Task: estimate the PBEsol result for ordered Al$_{0.75}$Ga$_{0.25}$SbO$_{4}$ in C2.
Answer: hole mass (harmonic mean over directions) 2.290 m_e and energy of mixing from GaSbO4 and AlSbO4 in the Pnc2 structure 1.140 meV/atom